Computed values

According to GGA-PBEsol, the neutral point defect V_Ti (site 3 of 3) in NbTi3O8 [#25] (24 atoms per supercell, pure elements as reference) has a defect formation energy of 10.25 eV. According to r²SCAN, the neutral point defect V_Al (site 5 of 9) in Pt4NiCuAl9 [#1] (45 atoms per supercell, pure elements as reference) has a defect formation energy of 2.54 eV. According to HSE, a neutral Ga vacancy (site 2 of 2) in Ba5Ga2Sb [Fmmm] (32-atom cell, from the pure elements) (remark: doubtful: it includes the strain energy of another functional's geometry) has a defect formation energy of 1.22 eV. According to r²SCAN, the neutral point defect V_Se (site 1 of 5) in MgZn6Se5Te2 [#160] (42 atoms per supercell, pure elements as reference) has a defect formation energy of 3.94 eV.